Ta3W [Immm] by r2SCAN meta-GGA => formation energy -0.06 eV per atom
Ru3Sc3Pa [#160] by r2SCAN meta-GGA => shear modulus 51 GPa, Young's modulus 136 GPa
(1 0 -1)-oriented double perovskite MoFeCa2O6 surface by r2SCAN meta-GGA => surface energy 1.08 J/m²
zircon scandium orthovanadate by the Bethe-Salpeter equation for an X-ray absorption spectrum (on r2SCAN's bands) => cross-section at the first peak of the O K edge by the Bethe-Salpeter equation 1.95 Mb
GaInAg2S4 [#82] by r2SCANh => magnetic moment 0.00 μB per atom
dolomite CaMg(CO3)2 [R-3], (10-14) surface by r2SCAN meta-GGA => ionization energy 6.61 eV
VTi2O4 [#15] by r2SCAN+U => theoretical Kane energy of the transition across the least direct gap 0.00 eV, theoretical height of the onset of absorption above the band gap 0.16 eV, birefringence at 589 nm 0.427, refractive index at 589 nm 2.51
GdLa2O3 [#71] by r2SCAN meta-GGA => largest atomic moment 6.90 μB, magnetisation 0.00 T, size of the spin polarisation at Fermi level 0.00 %, lead of parallel spins over the best other order -13 meV per magnetic atom